When orthorhombic MgFeF4 [Cmmm, no. 65] (under uniaxial strain of -0.75% in the [001] direction) is calculated with DFT (PBEsol), the longest distance from Fe to its first shell of neighbours is 2.084 Å and the mean transverse strain is 0.254 %.

When FeCo3 [Pmmm] (+2% uniaxial strain along [010]) is calculated with DFT (PBEsol), the longest distance from Fe to its first shell of neighbours is 2.488 Å and the mean transverse strain is -0.736 %.

We ran rVV10 on VFeP2S6 [C2] (at 4 GPa) and found that its longest distance from Fe to its first shell of neighbours is 2.638 Å and its change in volume is -8.301 %.

When monoclinic Fe5Ni [C2/m, no. 12] (under uniaxial strain of -1.2% in the [010] direction) is calculated with DFT (PBEsol), the longest distance from Fe to its first shell of neighbours is 2.445 Å and the mean transverse strain is 0.528 %.

When orthorhombic FeCoB [Ima2, no. 46] (under biaxial strain of -1% in the (001) plane) is calculated with DFT (PBE), the longest distance from Fe to its first shell of neighbours is 2.690 Å and the strain normal to the (001) plane is 0.813 %.

We ran DFT (PBEsol) on orthorhombic MnFe2Co [Cmmm, no. 65] (under biaxial strain of +4.5% in the (100) plane) and found that its longest distance from Fe to its first shell of neighbours is 2.460 Å and its strain normal to the (100) plane is -4.380 %.

When orthorhombic MnFe2Pt4Ni5 [Pmm2, no. 25] (under biaxial strain of +2% in the (100) plane) is calculated with DFT-LDA, the longest distance from Fe to its first shell of neighbours is 2.733 Å and the strain normal to the (100) plane is -2.457 %.

When orthorhombic MnFe2Pt [Pmm2, no. 25] (under uniaxial strain of +1.5% in the [010] direction) is calculated with DFT (PBE) (remark: doubtful), the longest distance from Fe to its first shell of neighbours is 3.064 Å.

We ran rev-vdW-DF2 on orthorhombic iron monoselenide (FeSe) [Cmme, no. 67] (pressure: 4 GPa) and found that its longest distance from Fe to its first shell of neighbours is 2.555 Å and its change in volume is -8.149 %.

When orthorhombic Fe2Co3Au3 [Pmmm, no. 47] is calculated with DFT (PBE), the longest distance from Fe to its first shell of neighbours is 2.809 Å.

When monoclinic Fe5Ni2 [C2/m, no. 12] (under biaxial strain of +2.4% in the (001) plane) is calculated with DFT (PBE), the longest distance from Fe to its first shell of neighbours is 2.928 Å and the strain normal to the (001) plane is -1.631 %.

We ran DFT (PBE) on orthorhombic Fe2OF3 [Cmcm, no. 63] (under biaxial strain of +0.5% in the (001) plane) (remark: not the ground state) and found that its longest distance from Fe to its first shell of neighbours is 2.162 Å and its strain normal to the (001) plane is -0.463 %.